Relaxed structures from a DFT study of N on O's site near the interface of Al2O3 on GaN(0001)

They can include metastable forms and reference structures, such as a clean host or a free molecule. Learned potentials proposed many of the starting structures, and made any amorphous part.

A periodic cell (Al52Ga75H4N76O78, charge +3), relaxed in r2SCAN:
285
Lattice="11.4785 0 0 -0.4415 11.47 0 -0.3313 -0.3754 23.6772" pbc="T T T"
N 7.856 5.495 0.044
N 0.794 10.084 0.048
N 8.734 2.457 0.105
N 2.521 4 0.056
N 10.943 4.786 0.147
N 6.534 0.171 0.227
N 0.328 1.688 0.188
N 4.749 6.258 0.178
N 6.963 8.554 0.159
N 3.903 9.357 0.197
N 1.679 7.059 0.256
N 10.04 7.832 0.307
N 9.154 10.894 0.289
Ga 5.149 1.48 0.659
Ga 2.152 2.195 0.684
Ga 7.345 3.737 0.666
Ga 4.301 4.461 0.737
Ga 2.542 10.623 0.743
Ga 8.292 0.734 0.841
Ga 10.465 3.005 0.769
Ga 1.226 5.238 0.793
Ga 9.565 6.009 0.811
Ga 6.551 6.752 0.773
Ga 3.476 7.568 0.817
Ga 0.338 8.355 0.837
Ga 5.665 9.829 0.821
Ga 10.965 11.338 0.796
Ga 8.68 9.091 0.886
N 5.177 1.447 2.656
N 2.104 2.208 2.662
N 10.492 2.977 2.721
N 7.387 3.734 2.671
N 4.299 4.491 2.705
N 1.223 5.267 2.74
N 6.524 6.791 2.734
N 2.534 10.626 2.711
N 10.948 11.381 2.742
N 8.278 0.701 2.772
N 9.603 6.022 2.762
N 3.43 7.564 2.757
N 0.348 8.333 2.775
N 8.716 9.097 2.812
N 5.643 9.861 2.76
Ga 3.426 0.943 3.331
Ga 5.635 3.217 3.326
Ga 6.501 0.191 3.36
Ga 0.349 1.705 3.351
Ga 8.719 2.489 3.367
Ga 2.544 3.976 3.353
Ga 10.937 4.752 3.379
Ga 7.834 5.499 3.361
Ga 4.758 6.27 3.352
Ga 1.668 7.044 3.391
Ga 10.052 7.808 3.391
Ga 6.95 8.571 3.402
Ga 3.867 9.359 3.362
Ga 0.79 10.116 3.398
Ga 9.171 10.893 3.389
N 6.504 0.195 5.31
N 3.411 0.955 5.293
N 0.335 1.714 5.309
N 8.726 2.484 5.324
N 5.631 3.237 5.289
N 2.53 3.995 5.314
N 10.93 4.76 5.334
N 7.834 5.525 5.313
N 4.749 6.295 5.306
N 1.652 7.053 5.344
N 10.048 7.819 5.348
N 6.95 8.596 5.345
N 3.857 9.367 5.313
N 0.77 10.12 5.347
N 9.165 10.896 5.338
Ga 5.172 1.464 5.942
Ga 4.3 4.51 5.929
Ga 6.514 6.804 5.95
Ga 3.425 7.579 5.936
Ga 2.539 10.648 5.95
Ga 11.367 -0.058 5.965
Ga 8.268 0.7 5.958
Ga 2.089 2.219 5.971
Ga 10.491 2.98 5.976
Ga 7.388 3.749 5.956
Ga 1.209 5.268 5.975
Ga 9.594 6.029 5.958
Ga 0.33 8.335 5.977
Ga 8.723 9.11 5.962
Ga 5.619 9.887 5.951
N -0.108 -0.056 7.918
N 8.272 0.691 7.911
N 5.163 1.469 7.888
N 2.079 2.227 7.935
N 10.498 2.978 7.937
N 7.395 3.753 7.906
N 4.296 4.525 7.875
N 1.198 5.274 7.946
N 9.588 6.026 7.913
N 6.524 6.823 7.895
N 3.423 7.589 7.886
N 8.733 9.112 7.918
N 5.613 9.902 7.897
N 2.534 10.657 7.897
N 0.331 8.336 7.956
Ga 8.723 2.469 8.546
Ga 5.619 3.246 8.511
Ga 4.755 6.309 8.494
Ga 1.687 7.053 8.519
Ga 10.018 7.796 8.524
Ga 6.942 8.628 8.506
Ga 3.852 9.379 8.525
Ga 0.78 10.155 8.52
Ga 6.495 0.22 8.556
Ga 3.415 0.96 8.567
Ga 0.327 1.7 8.614
Ga 2.553 4.006 8.552
Ga 10.896 4.764 8.586
Ga 7.823 5.536 8.563
Ga 9.171 10.905 8.559
N 5.61 3.265 10.44
N 4.752 6.338 10.419
N 6.939 8.675 10.441
N 6.466 0.27 10.505
N 3.38 0.962 10.52
N 8.729 2.471 10.484
N 2.566 4.035 10.518
N 7.797 5.55 10.529
N 1.688 7.066 10.542
N 10.032 7.771 10.524
N 3.831 9.392 10.464
N 0.783 10.125 10.499
N 9.192 10.902 10.511
N 0.321 1.666 10.612
N 10.872 4.769 10.563
Ga 0.329 8.334 10.817
Ga 8.709 9.13 11.03
Ga 7.373 3.729 11.06
Ga 4.36 4.572 11.076
Ga 1.197 5.271 11.069
Ga 6.482 6.878 11.076
Ga 3.482 7.617 11.105
Ga 5.6 9.951 11.076
Ga 8.254 0.695 11.182
Ga 5.122 1.535 11.173
Ga 2.099 2.255 11.166
Ga 10.459 2.956 11.157
Ga 2.536 10.646 11.158
Ga -0.107 -0.146 11.259
Ga 9.522 6.012 11.28
H 8.319 0.601 12.714
O 7.309 3.331 12.873
O 4.799 4.751 12.917
O 1.008 5.234 12.909
O 6.517 7.366 12.852
O 3.835 7.51 12.915
O 8.944 8.934 12.867
O 5.271 10.036 12.883
O 4.738 1.899 12.973
O 1.838 2.554 12.989
O 2.502 10.795 13.029
O 10.409 3.035 13.093
O 9.067 6.137 13.138
O -0.311 10.737 13.101
Al 8.066 7.616 13.688
Al 5.612 3.271 13.76
Al 0.515 3.661 13.814
Al 5.241 8.439 13.828
Al 8.733 2.904 13.895
Al 4.099 6.054 13.906
Al 10.269 9.353 13.95
Al 4.102 10.986 13.964
N 0.381 8.272 14.189
Al 1.158 11.125 14.244
Al 0.925 6.402 14.269
Al 2.897 2.364 14.433
O 8.694 1.328 14.76
O 2.562 6.038 14.828
O -0.257 5.186 14.937
Al 9.346 5.726 14.945
O 6.917 8.644 14.86
O 5.582 0.47 15.038
O 4.154 3.532 15.005
O 4.198 9.471 14.982
O 3.114 0.659 15.085
O 5.064 6.885 15.098
O 9.478 7.62 15.096
O 0.973 9.25 15.081
O 6.677 2.965 15.229
O 8.955 4.032 15.181
O 9.403 10.272 15.227
O 0.496 0.558 15.335
O 1.387 3.023 15.301
Al 10.179 0.531 15.426
Al 7.063 1.184 15.612
O 7.516 5.952 15.687
Al 7.904 9.657 15.951
Al 6.484 7.329 16.15
Al 7.452 4.221 16.297
Al 4.562 0.827 16.527
Al 2.628 6.441 16.532
O 7.28 11.125 16.585
Al 0.707 2 16.674
Al 4.362 3.883 16.74
Al -0.094 5.161 16.735
O 0.848 6.685 16.709
Al 4.128 9.191 16.682
O 10.38 1.609 16.791
O 2.753 8.136 16.9
O 9.776 5.868 16.97
Al 9.542 7.631 17.034
Al 1.021 8.68 16.952
O 7.928 8.314 17.106
O 6.181 1.468 17.233
O 3.805 2.301 17.281
O 5.921 4.497 17.372
O 5.364 8.08 17.383
O 10.77 8.869 17.36
O 0.228 3.656 17.532
O 3.222 5.105 17.465
O 4.017 10.762 17.496
O 8.53 3.851 17.768
Al 9.523 2.459 18.046
Al 7.149 0.374 18.112
O 1.562 1.375 18.144
O 1.545 9.725 18.424
Al 9.051 5.377 18.715
O 8.527 1.169 18.756
Al 3.273 2.269 18.977
O 9.683 7.252 19.001
Al 5.083 7.679 19.092
Al 10.3 9.303 19.076
Al 1.572 -0.1 19.157
Al 5.883 4.63 19.205
O -0.604 11.017 19.233
O 5.939 10.788 19.281
Al 0.326 3.494 19.403
O 10.711 4.99 19.411
Al 2.94 5.288 19.41
O 4.645 6.01 19.413
O 1.651 6.618 19.408
O 8.717 10.116 19.36
Al 4.134 10.639 19.412
O 10.585 2.215 19.464
O 2.155 3.638 19.454
O 3.761 8.81 19.478
O 3.404 0.551 19.611
Al 9.906 0.497 19.681
O 4.799 3.256 19.66
O 7.528 5.21 19.705
Al 1.96 8.416 19.686
Al -0.219 6.675 19.856
Al 7.151 9.67 19.872
O 6.517 8.085 19.953
O 0.111 8.493 20.084
O 1.586 -0.334 21.112
O 6.733 2.069 21.332
O 0.507 3.638 21.321
O 3.039 5.153 21.315
O 9.355 0.634 21.408
O 3.992 10.61 21.359
Al 5.235 2.919 21.537
O 5.801 4.757 21.526
O 2.036 8.604 21.498
O 3.406 2.261 21.55
O 8.957 3.855 21.578
Al 7.596 5.128 21.647
O 10.765 6.309 21.573
O 7.263 9.752 21.643
Al 3.157 0.434 21.67
O 8.02 6.912 21.739
Al 2.229 3.631 21.822
O 4.84 7.63 21.755
O 10.039 9.258 21.764
Al 0.474 9.569 21.777
Al 8.348 2.126 21.89
Al 6.637 8.068 21.893
Al 10.591 4.515 21.952
Al 4.484 5.888 21.993
Al 3.667 8.984 22.016
Al 8.78 10.48 22.144
Al 9.618 7.529 22.158
H -0.034 1.291 22.844
H 6.234 -0.237 22.882
H 1.352 6.715 22.912
N 5.257 2.859 23.643
N 3.081 0.503 23.65

A periodic cell (Al52Ga75H4N76O78, charge +3), relaxed in r2SCAN:
285
Lattice="11.4785 0 0 -0.4415 11.47 0 -0.3313 -0.3754 23.6772" pbc="T T T"
N 7.863 5.498 0.049
N 0.803 10.086 0.038
N 8.744 2.46 0.113
N 2.532 4.012 0.085
N 10.955 4.788 0.14
N 6.545 0.177 0.226
N 0.341 1.69 0.188
N 4.75 6.269 0.163
N 6.97 8.554 0.154
N 3.912 9.368 0.195
N 1.688 7.067 0.257
N 10.047 7.836 0.305
N 9.161 10.886 0.3
Ga 5.165 1.488 0.669
Ga 2.163 2.199 0.694
Ga 7.358 3.739 0.675
Ga 4.316 4.476 0.749
Ga 2.551 10.632 0.742
Ga 8.304 0.737 0.846
Ga 10.479 3.01 0.768
Ga 1.229 5.25 0.802
Ga 9.579 6.01 0.809
Ga 6.553 6.755 0.77
Ga 3.484 7.577 0.816
Ga 0.346 8.361 0.835
Ga 5.677 9.835 0.819
Ga 10.975 11.341 0.793
Ga 8.686 9.084 0.893
N 5.19 1.455 2.66
N 2.117 2.215 2.666
N 10.507 2.984 2.72
N 7.4 3.741 2.676
N 4.312 4.502 2.711
N 1.233 5.277 2.745
N 6.532 6.798 2.731
N 2.545 10.635 2.708
N 10.962 11.388 2.739
N 8.291 0.706 2.774
N 9.616 6.028 2.759
N 3.441 7.573 2.756
N 0.359 8.342 2.773
N 8.728 9.101 2.816
N 5.655 9.869 2.756
Ga 3.438 0.951 3.332
Ga 5.646 3.226 3.328
Ga 6.514 0.198 3.361
Ga 0.362 1.712 3.351
Ga 8.734 2.496 3.365
Ga 2.555 3.986 3.353
Ga 10.949 4.758 3.38
Ga 7.845 5.509 3.356
Ga 4.769 6.281 3.356
Ga 1.679 7.055 3.392
Ga 10.066 7.813 3.39
Ga 6.959 8.579 3.4
Ga 3.878 9.368 3.359
Ga 0.802 10.123 3.399
Ga 9.185 10.899 3.385
N 6.518 0.203 5.31
N 3.426 0.965 5.291
N 0.352 1.723 5.31
N 8.743 2.492 5.322
N 5.641 3.246 5.289
N 2.542 4.004 5.311
N 10.946 4.769 5.334
N 7.85 5.537 5.308
N 4.761 6.307 5.31
N 1.665 7.062 5.346
N 10.067 7.827 5.347
N 6.965 8.607 5.342
N 3.872 9.377 5.31
N 0.787 10.127 5.35
N 9.183 10.907 5.333
Ga 5.186 1.471 5.941
Ga 7.402 3.759 5.939
Ga 4.309 4.519 5.925
Ga 6.53 6.816 5.942
Ga 3.437 7.592 5.936
Ga 8.742 9.121 5.948
Ga 2.558 10.66 5.947
Ga 11.385 -0.048 5.964
Ga 8.284 0.707 5.95
Ga 2.107 2.23 5.971
Ga 10.508 2.99 5.973
Ga 1.225 5.275 5.976
Ga 9.611 6.037 5.952
Ga 0.348 8.343 5.98
Ga 5.634 9.895 5.95
N -0.084 -0.042 7.919
N 8.289 0.699 7.904
N 5.178 1.478 7.886
N 2.101 2.241 7.935
N 10.517 2.992 7.936
N 7.408 3.765 7.885
N 4.3 4.535 7.872
N 9.608 6.035 7.909
N 6.544 6.84 7.889
N 3.432 7.606 7.888
N 8.759 9.13 7.902
N 5.63 9.911 7.899
N 2.559 10.673 7.894
N 1.215 5.28 7.95
N 0.351 8.344 7.968
Ga 6.511 0.232 8.549
Ga 8.733 2.484 8.521
Ga 5.632 3.259 8.491
Ga 7.84 5.542 8.537
Ga 4.767 6.322 8.467
Ga 1.705 7.05 8.527
Ga 10.028 7.809 8.513
Ga 6.976 8.648 8.491
Ga 3.867 9.394 8.531
Ga 0.811 10.171 8.512
Ga 9.192 10.918 8.549
Ga 3.43 0.975 8.575
Ga 0.353 1.718 8.608
Ga 2.562 4.014 8.572
Ga 10.917 4.777 8.589
N 5.624 3.283 10.412
N 4.763 6.351 10.386
N 7.002 8.699 10.426
N 6.487 0.277 10.504
N 3.394 0.979 10.531
N 8.729 2.493 10.454
N 7.814 5.556 10.504
N 10.046 7.785 10.517
N 3.853 9.409 10.477
N 0.826 10.135 10.49
N 9.224 10.929 10.507
N 0.351 1.696 10.603
N 2.571 4.045 10.55
N 10.887 4.782 10.577
N 1.699 7.059 10.566
Ga 0.348 8.343 10.767
Ga 7.375 3.743 11.045
Ga 6.496 6.891 10.995
Ga 5.64 9.948 11.049
Ga 8.277 0.719 11.149
Ga 10.458 2.958 11.123
Ga 4.376 4.586 11.054
Ga 1.204 5.273 11.146
Ga 3.499 7.623 11.093
Ga 8.77 9.167 11.065
Ga -0.062 -0.114 11.222
Ga 5.145 1.557 11.168
Ga 2.123 2.267 11.216
Ga 9.532 6.025 11.245
Ga 2.565 10.672 11.197
H 8.367 0.693 12.687
O 6.538 7.4 12.759
O 4.779 1.949 12.936
O 7.293 3.354 12.866
O 4.807 4.778 12.88
O 3.869 7.496 12.888
O 9.106 8.992 12.927
O 5.371 9.973 12.873
O 10.337 2.95 13.05
O 0.977 5.139 12.986
O -0.172 10.792 13.02
O 1.8 2.505 13.062
O 8.983 6.152 13.126
O 2.589 10.881 13.089
Al 8.072 7.691 13.527
Al 5.586 3.31 13.735
Al 8.68 2.786 13.835
Al 0.417 3.556 13.815
Al 5.278 8.351 13.788
Al 4.067 6.033 13.9
Al 4.2 10.845 13.916
Al 10.55 9.54 14.028
Al 1.637 -0.152 14.304
N -0.433 7.714 14.363
Al 0.796 6.19 14.467
Al 2.808 2.509 14.559
O 8.581 1.259 14.767
Al 9.23 5.539 14.841
O 2.547 6.154 14.796
O 7.053 8.569 14.821
O 11.002 4.938 14.87
O 5.462 0.446 15.023
O 4.094 3.685 14.989
O 5.155 6.837 15.011
O 4.268 9.38 14.968
O 0.325 0.884 15.088
O 9.893 7.393 15.077
O 2.961 0.854 15.244
O 6.548 2.934 15.246
O 8.858 3.864 15.184
O 0.78 9.86 15.276
O 9.446 10.253 15.254
Al 10.089 0.537 15.413
O 1.328 3.191 15.403
Al 6.953 1.14 15.605
O 7.577 5.883 15.65
Al 7.961 9.614 15.965
Al 6.537 7.264 16.098
Al 7.413 4.137 16.321
Al 4.445 0.841 16.511
O 0.763 6.321 16.491
Al 2.489 6.474 16.534
O 7.213 11.038 16.571
Al 0.62 1.952 16.65
Al 4.351 3.968 16.733
Al -0.235 4.913 16.654
Al 4.074 9.138 16.667
O 2.548 8.208 16.848
O 10.322 1.38 16.902
Al 1.019 9.235 16.896
O 8.064 8.188 17.01
O 9.741 5.769 17.078
O 6.12 1.407 17.222
O 3.807 2.384 17.284
Al 9.667 7.522 17.263
O 5.358 8.025 17.32
O 5.923 4.535 17.384
O 3.942 10.739 17.445
O 3.239 5.202 17.461
O 10.843 8.826 17.456
O -0.05 3.475 17.583
O 8.488 3.754 17.795
Al 7.126 0.343 18.093
O 1.507 1.355 18.1
Al 9.555 2.407 18.076
O 1.573 9.879 18.505
O 8.478 1.145 18.783
Al 9.047 5.248 18.76
Al 3.321 2.329 18.988
O 9.711 7.231 19.084
Al 5.092 7.668 19.056
Al 1.538 -0.009 19.24
Al 5.881 4.641 19.228
Al 10.304 9.308 19.163
O 8.686 10.086 19.329
O 5.891 10.762 19.252
O -0.624 11.012 19.331
O 2.121 3.656 19.37
Al 2.921 5.305 19.387
O 4.644 6.014 19.44
O 1.636 6.629 19.359
O 3.751 8.792 19.384
Al 4.076 10.641 19.36
Al 0.3 3.428 19.452
O 10.705 4.937 19.506
O 3.401 0.613 19.607
O 10.543 2.163 19.563
Al 1.953 8.436 19.643
Al 9.849 0.465 19.706
O 4.802 3.275 19.676
O 7.529 5.185 19.728
Al -0.189 6.651 19.882
O 6.522 8.078 19.924
Al 7.116 9.681 19.878
O 0.14 8.495 20.107
O 1.592 -0.286 21.151
O 6.73 2.082 21.347
O 0.533 3.601 21.345
O 3.019 5.156 21.299
O 3.974 10.609 21.316
O 9.307 0.604 21.43
O 5.797 4.769 21.536
O 2.062 8.621 21.466
O 3.412 2.29 21.563
Al 5.241 2.935 21.568
O 8.961 3.853 21.592
O 10.8 6.314 21.6
O 7.245 9.746 21.642
Al 3.176 0.458 21.681
Al 7.597 5.121 21.677
O 8.027 6.907 21.735
O 4.842 7.646 21.74
O 10.027 9.256 21.737
Al 0.496 9.579 21.772
Al 8.347 2.122 21.898
Al 2.239 3.643 21.874
Al 10.605 4.51 21.938
Al 6.639 8.057 21.889
Al 4.471 5.903 21.972
Al 3.675 8.999 22.019
Al 9.628 7.524 22.157
Al 8.764 10.462 22.163
H -0.013 1.295 22.843
H 6.25 -0.223 22.881
H 1.354 6.718 22.914
N 3.1 0.514 23.654
N 5.266 2.869 23.655

A periodic cell (Al52Ga75H4N76O78, charge +1), relaxed in r2SCAN:
285
Lattice="11.4785 0 0 -0.4415 11.47 0 -0.3313 -0.3754 23.6772" pbc="T T T"
N 7.869 5.5 0.043
N 0.804 10.093 0.038
N 8.747 2.458 0.107
N 2.532 4.01 0.093
N 10.96 4.79 0.137
N 6.548 0.178 0.228
N 0.344 1.692 0.191
N 4.757 6.269 0.162
N 6.976 8.556 0.152
N 3.917 9.371 0.192
N 1.692 7.067 0.253
N 10.057 7.834 0.294
N 9.164 10.888 0.295
Ga 5.169 1.49 0.673
Ga 2.166 2.197 0.703
Ga 7.363 3.74 0.672
Ga 4.322 4.475 0.749
Ga 2.554 10.632 0.743
Ga 8.307 0.736 0.847
Ga 10.48 3.01 0.767
Ga 1.232 5.25 0.804
Ga 9.582 6.01 0.806
Ga 6.561 6.755 0.768
Ga 3.491 7.578 0.812
Ga 0.352 8.364 0.832
Ga 5.682 9.834 0.821
Ga 10.977 11.342 0.796
Ga 8.694 9.082 0.887
N 5.191 1.454 2.664
N 2.116 2.214 2.672
N 10.505 2.983 2.719
N 7.401 3.739 2.674
N 4.312 4.502 2.712
N 1.232 5.277 2.746
N 6.533 6.798 2.73
N 2.545 10.635 2.71
N 10.96 11.387 2.742
N 8.29 0.704 2.775
N 9.616 6.028 2.756
N 3.441 7.574 2.753
N 0.359 8.344 2.771
N 8.728 9.1 2.812
N 5.655 9.868 2.759
Ga 3.437 0.952 3.335
Ga 5.644 3.228 3.327
Ga 6.511 0.198 3.361
Ga 0.359 1.713 3.351
Ga 8.73 2.496 3.364
Ga 2.554 3.988 3.352
Ga 10.945 4.76 3.377
Ga 7.842 5.51 3.351
Ga 4.766 6.283 3.35
Ga 1.678 7.057 3.387
Ga 10.064 7.815 3.385
Ga 6.957 8.58 3.397
Ga 3.876 9.37 3.358
Ga 0.801 10.126 3.397
Ga 9.181 10.898 3.385
N 6.516 0.198 5.314
N 3.426 0.96 5.298
N 0.35 1.717 5.312
N 8.74 2.485 5.325
N 5.641 3.241 5.291
N 2.54 4 5.313
N 10.943 4.764 5.333
N 7.847 5.532 5.306
N 4.758 6.304 5.308
N 1.663 7.059 5.343
N 10.063 7.824 5.345
N 6.961 8.604 5.345
N 3.87 9.374 5.313
N 9.18 10.901 5.338
N 0.786 10.125 5.351
Ga 5.187 1.465 5.942
Ga 7.403 3.752 5.938
Ga 4.312 4.514 5.92
Ga 9.609 6.032 5.945
Ga 6.528 6.809 5.936
Ga 3.436 7.587 5.931
Ga 8.739 9.113 5.949
Ga 11.384 -0.056 5.964
Ga 8.282 0.699 5.953
Ga 2.107 2.222 5.967
Ga 10.507 2.982 5.968
Ga 1.224 5.271 5.969
Ga 0.346 8.338 5.974
Ga 5.631 9.89 5.952
Ga 2.557 10.653 5.951
N -0.09 -0.052 7.924
N 8.28 0.69 7.914
N 5.175 1.472 7.894
N 2.096 2.231 7.936
N 10.513 2.981 7.935
N 7.406 3.757 7.889
N 4.302 4.53 7.869
N 1.211 5.277 7.947
N 9.603 6.032 7.903
N 6.536 6.831 7.884
N 3.426 7.601 7.885
N 8.75 9.12 7.907
N 5.621 9.906 7.908
N 2.552 10.665 7.904
N 0.344 8.34 7.961
Ga 8.73 2.476 8.523
Ga 5.628 3.255 8.494
Ga 7.834 5.539 8.534
Ga 4.76 6.32 8.468
Ga 1.695 7.053 8.525
Ga 10.026 7.803 8.515
Ga 6.962 8.636 8.489
Ga 3.857 9.383 8.54
Ga 0.803 10.158 8.521
Ga 6.5 0.226 8.564
Ga 3.426 0.97 8.58
Ga 0.347 1.709 8.61
Ga 2.562 4.009 8.555
Ga 10.907 4.771 8.575
Ga 9.185 10.909 8.553
N 5.623 3.279 10.419
N 4.755 6.35 10.386
N 6.975 8.677 10.423
N 6.47 0.27 10.532
N 3.391 0.975 10.54
N 8.731 2.48 10.46
N 2.574 4.036 10.529
N 7.811 5.55 10.497
N 10.035 7.776 10.516
N 3.836 9.389 10.491
N 0.819 10.121 10.5
N 9.214 10.911 10.511
N 0.345 1.68 10.612
N 10.877 4.772 10.557
N 1.689 7.056 10.559
Ga 0.332 8.331 10.815
Ga 7.381 3.739 11.035
Ga 6.489 6.871 11.016
Ga 10.463 2.955 11.128
Ga 4.372 4.587 11.058
Ga 1.199 5.26 11.093
Ga 3.488 7.599 11.127
Ga 8.736 9.143 11.052
Ga 5.625 9.927 11.057
Ga -0.07 -0.135 11.24
Ga 8.272 0.705 11.157
Ga 5.128 1.567 11.198
Ga 2.117 2.267 11.212
Ga 2.559 10.665 11.205
Ga 9.528 6.014 11.26
H 8.372 0.679 12.693
O 6.537 7.339 12.786
O 7.313 3.363 12.863
O 4.809 4.816 12.869
O 0.998 5.139 12.927
O 3.813 7.419 12.932
O 8.993 8.975 12.9
O 5.346 9.895 12.875
O 4.732 2.053 12.954
O 1.818 2.551 13.049
O -0.185 10.74 13.037
O 10.364 2.991 13.055
O 9 6.097 13.115
O 2.602 10.899 13.089
Al 8.079 7.618 13.582
Al 5.62 3.379 13.718
Al 8.713 2.822 13.838
Al 0.451 3.591 13.834
Al 5.257 8.265 13.805
Al 10.438 9.461 13.931
Al 4.195 10.767 13.932
Al 3.976 5.948 14.002
Al 1.657 -0.127 14.336
Al 0.73 6.306 14.261
N -0.357 7.796 14.349
Al 2.863 2.567 14.518
O 8.598 1.287 14.761
O 7.013 8.541 14.833
O -0.393 5.025 14.899
Al 9.27 5.587 14.891
O 2.398 6.183 14.873
O 5.478 0.419 14.978
O 0.316 0.939 15.025
O 4.077 3.855 14.978
O 4.259 9.327 14.98
O 5.104 6.794 15.051
O 9.793 7.425 15.086
O 3 0.939 15.224
O 6.54 2.951 15.238
O 8.9 3.889 15.185
O 9.439 10.245 15.208
Al 10.105 0.521 15.389
O 1.369 3.207 15.401
O 1.055 10.024 15.429
Al 6.96 1.134 15.573
O 7.535 5.872 15.595
Al 7.963 9.587 15.95
Al 6.522 7.25 16.113
Al 7.43 4.148 16.312
Al 4.449 0.846 16.476
O 7.227 11.03 16.543
Al 0.639 1.943 16.615
Al 2.356 6.464 16.622
Al 4.357 4.026 16.741
Al -0.239 4.93 16.691
Al 4.053 9.115 16.677
O 10.349 1.309 16.908
O 0.678 6.339 16.943
O 2.554 8.182 16.936
Al 1.06 9.265 16.938
O 9.667 5.74 16.992
O 8.085 8.175 17.006
Al 9.751 7.528 17.102
O 6.128 1.391 17.186
O 3.842 2.417 17.249
O 5.365 8.032 17.337
O 5.94 4.558 17.391
O 10.851 8.893 17.42
O 3.945 10.741 17.428
O -0.096 3.431 17.547
O 3.243 5.224 17.488
O 8.485 3.736 17.79
Al 9.59 2.404 18.043
Al 7.141 0.335 18.064
O 1.541 1.365 18.084
O 1.61 9.89 18.565
Al 9.05 5.287 18.711
O 8.489 1.142 18.759
Al 3.305 2.33 18.937
O 9.753 7.213 18.986
Al 5.098 7.67 19.065
Al 10.304 9.292 19.111
Al 1.541 0.003 19.246
Al 5.895 4.643 19.235
O 5.895 10.768 19.235
O 8.692 10.084 19.332
Al 4.071 10.648 19.344
O -0.617 11.006 19.325
Al 0.297 3.429 19.434
O 2.115 3.656 19.352
O 10.714 4.932 19.447
Al 2.94 5.298 19.407
O 3.772 8.799 19.419
O 4.662 6.016 19.463
O 1.691 6.629 19.47
O 3.412 0.632 19.602
O 10.556 2.152 19.554
Al 9.853 0.459 19.689
O 4.792 3.283 19.668
O 7.547 5.196 19.717
Al 1.966 8.435 19.667
Al -0.168 6.644 19.822
O 6.527 8.084 19.933
Al 7.118 9.687 19.872
O 0.132 8.49 20.09
O 1.587 -0.257 21.159
O 6.733 2.088 21.338
O 0.538 3.611 21.335
O 3.049 5.124 21.314
O 3.977 10.625 21.318
O 9.309 0.605 21.417
O 5.816 4.767 21.528
O 2.055 8.654 21.482
O 3.418 2.291 21.578
Al 5.239 2.936 21.563
O 8.97 3.851 21.587
O 10.791 6.304 21.557
O 7.246 9.756 21.638
Al 3.18 0.467 21.687
Al 7.614 5.126 21.667
O 8.037 6.915 21.729
O 4.845 7.649 21.748
O 10.035 9.26 21.745
Al 0.487 9.598 21.766
Al 8.35 2.123 21.893
Al 2.241 3.635 21.887
Al 10.611 4.512 21.937
Al 6.646 8.064 21.889
Al 4.488 5.901 21.972
Al 3.68 9.011 22.016
Al 9.645 7.522 22.144
Al 8.769 10.465 22.158
H -0.006 1.294 22.846
H 6.251 -0.223 22.884
H 1.356 6.719 22.909
N 3.103 0.516 23.66
N 5.27 2.871 23.654
